At the rev-vdW-DF2 level, the band of the O-H stretch of weakly hydrogen-bonded OH bonded to Si (one mode per cell) at the reacting site after the step O-HfCl3* + Me2NNH2 → O-HfCl2(NHNMe2)* + HCl (earlier: HfCl4 binds at O-H and loses Cl as HCl) on low-cristobalite SiO2(101) (single-silanol coverage: 4.9 nm⁻²) (1.6 nm² surface cell) (remark: such values missed their lab check in r2SCAN+rVV10; the product may have lower forms) shows a harmonic vibrational wavenumber ν̃ of 3647 cm^-1.
According to rev-vdW-DF2, the band of the antisymmetric N-C stretch of CH3 bonded to N (mixed with the rock of CH3 bonded to N; the higher in wavenumber of 2 such; 4 modes per cell) at the reacting site after the step Ta(NMe2)5 → Ta(NMe2)4* + NMe2* on Ru(0001) (clean) (1.0 nm² surface cell) (remark: such values missed their lab check in r2SCAN+rVV10; the product may have lower forms) has an intensity-weighted harmonic frequency ΣI_iω_i/ΣI_i of 1134 cm^-1.
According to rev-vdW-DF2, the band of the antisymmetric deformation of CH3 bonded to N (mixed with the umbrella of CH3 bonded to N; 4 modes per cell) at the reacting site after the step SiMe3(NMe2) → SiMe3* + NMe2* on W(110)-(2×1)-O surface, 0.5 ML O in threefold hollows (1.1 nm² surface cell) (remark: such values missed their lab check in r2SCAN+rVV10; the product may have lower forms) has an intensity-weighted harmonic frequency ΣI_iω_i/ΣI_i of 1430 cm^-1.
According to GGA-PBEsol, the band of the umbrella of CH3 bonded to C (mixed with the antisymmetric deformation of CH3 bonded to C; one mode per cell) at the reacting site before the step Et* + H* → C2H6 (earlier: C2H6 dissociates at a bond to H) on bare Rh(111) (1.0 nm² cell) (remark: such values missed their lab check in r2SCAN+rVV10) has a harmonic vibrational wavenumber ν̃ of 1350 cm^-1.
At the GGA-PBEsol level, the band of the twist of NH2 bonded to two Mo (mixed with the wag of NH2 bonded to two Mo; the higher in wavenumber of 2 such; one mode per cell) at the reacting site after the step N2H4 → NH2* + NH2* (N2H4 dissociates at its N-N bond) on Mo(110) (clean) (1.1 nm² surface cell) (remark: such values missed their lab check in r2SCAN+rVV10; the product may have lower forms) shows a harmonic vibrational wavenumber ν̃ of 664 cm^-1.
At the rev-vdW-DF2 level, the band of the rock of CH3 bonded to Si (the 3rd highest in wavenumber of 3 such; one mode per cell) at the reacting site after the step Si-H* + SiMe3(NMe2) → Si-SiMe3* + HNMe2 on hydrogen-terminated silicon (110) with one hydrogen atom on every surface atom (1.3 nm² surface cell) (remark: the product may have lower forms) shows a harmonic vibrational wavenumber ν̃ of 669 cm^-1.
According to GGA-PBEsol, the band of the bend of OH bonded to Ga and In (the 2nd highest in wavenumber of 4 such; one mode per cell) at the reacting site before the step O-H* + MoO2Cl2 → O-MoO2Cl* + HCl on amorphous InGaZnO4 surface carrying 6.9 × 10¹⁴ OH/cm² (1.2 nm² surface cell) (remark: such values missed their lab check in r2SCAN+rVV10; one small patch, and a learned potential made the glass) has a harmonic vibrational wavenumber ν̃ of 922 cm^-1.
According to rev-vdW-DF2, the band of the scissor of NH2 bonded to Ga (2 modes per cell) at the reacting site after the step N-H* + HfCl4 → N-HfCl3* + HCl on GaN(10-10) surface with each top-layer Ga capped by one NH2 and each top-layer N by one H (1.0 nm² surface cell) (remark: the product may have lower forms) has an intensity-weighted harmonic frequency ΣI_iω_i/ΣI_i of 1555 cm^-1.
At the r2SCAN+rVV10 level, the band of the antisymmetric N-H stretch of NH2 bonded to Si (one mode per cell) at the reacting site after the step N-H* + HfBr4 → N-HfBr3* + HBr on (0001) surface of β-Si3N4 bearing 6.0 NH2 and 6.0 NH per square nanometer (1.5 nm² surface cell) (remark: such values missed their lab check in r2SCAN+rVV10; the product may have lower forms) shows a harmonic vibrational wavenumber ν̃ of 3588 cm^-1, a 0→1 transition wavenumber (Morse oscillator estimate) of 3430 cm^-1 and a harmonic wavenumber ν̃ of the deuterated analogue (D instead of H) of 2644 cm^-1.
According to HSE, the C-C pair (C_S–C_S) in 2H-tungsten disulfide (space group P63/mmc) (2H polytype, at the measured lattice, charge -2, D3h symmetry, local vibrational mode: the highest of 5, shared by the defect's C and C, 2-fold degenerate) has an ω_harm of 738 cm^-1.
At the RPBE at r2SCAN's lattice level, Mg on Zr's site next to Si on Zr's site in monoclinic ZrO2 (space group P21/c) (charge -2, C1 symmetry, local vibrational mode: the highest of 3) (remark: its lab check passed, but had no case like this; the structure may be metastable in r2SCAN) shows an ω_harm of 885 cm^-1.
According to r2SCAN+rVV10, the band of the rock of CH3 bonded to C (mixed with the twist of CH2 bonded to C and Ga; bend of OH bonded to Ga and Hf; 4 modes per cell) at the reacting site after the step O-H* + GaEt3 → O-GaEt2* + C2H6 on hydroxylated monoclinic HfO2(-111) with terminal and bridging OH densities of 2.3 and 2.3 nm⁻² respectively (1.3 nm² surface cell) (remark: such values missed their lab check in r2SCAN+rVV10; the product may have lower forms) has an intensity-weighted harmonic frequency ΣI_iω_i/ΣI_i of 952 cm^-1 and a harmonic wavenumber ν̃ of the deuterated analogue (D instead of H) of 705 cm^-1.
According to rev-vdW-DF2, the band of the symmetric Si-C stretch of CH3 bonded to Si (one mode per cell) at the reacting site before the step O-SiMe3* + TiCl4 → O-TiCl3* + SiMe3Cl (earlier: SiMe3(NMe2) binds at O-H and loses NMe2 as HNMe2) on α-Al2O3(0001) (hydroxylated, bridging OH: 15.3 nm⁻²) (1.4 nm² surface cell) (remark: such values missed their lab check in r2SCAN+rVV10) has a harmonic vibrational wavenumber ν̃ of 618 cm^-1.
At the r²SCAN level, the Mg-H pair (Mg_Al–H_i) in wurtzite aluminum nitride (space group P63mc) (charge 0, Cs symmetry, local vibrational mode: the 2nd highest of 3, a bend or wag of H across its bond to N) shows an ω_harm of 1006 cm^-1.
At the rev-vdW-DF2 level, the band of the C-C stretch of CH bonded to two C and Ru (the higher in wavenumber of 2 such; 2 modes per cell) at the reacting site after the step RuCp2 → Ru(C5H5)* + C5H5* on Ir(111) (clean) (1.0 nm² surface cell) (remark: such values missed their lab check in r2SCAN+rVV10; the product may have lower forms) shows an intensity-weighted harmonic frequency ΣI_iω_i/ΣI_i of 1341 cm^-1.
According to HSE06 at r2SCAN's lattice, the As-N pair (As_Ga–N_As) in zincblende gallium arsenide (charge 0, C3v symmetry, local vibrational mode: the highest of 2, 2-fold degenerate) has an ω_harm (64-site cell, 1 k-point) of 639 cm^-1.